Calculated properties

Crystal; Symmetry; System; Method; Remark; Result
tetragonal Cu₁₄ZnIn intermetallic; P4/mmm; neutral V_{Cu} (site 1 of 5), 32-site supercell, all Δμ = 0 relative to the elemental phases; r²SCAN; -; formation energy 1.16 eV
monoclinic Cd₃O₂Cl₂(010) slab; P2₁/c; 10.1 Å slab; LDA; -; electron affinity 5.29 eV
triclinic Pb₆SSeTe₄; P1; neutral Pb_{Te} (site 4 of 4), 36-site supercell, all Δμ = 0 relative to the elemental phases; r²SCAN; doubtful; formation energy 2.21 eV
orthorhombic Zr₂PtPd₅ intermetallic; Pbam; neutral V_{Pt}, 32-site supercell, all Δμ = 0 relative to the elemental phases; MS-PBEl; doubtful: it includes the strain energy of another functional's geometry; formation energy 2.86 eV